TiSi3O8 in P-3m1, P3m1 site ordering, fraction of unlike pairs = 20%; DFT-PBEsol; energy measured from that of the P3m1 ordering with an unlike-pair fraction of 50% 14.99 meV per atom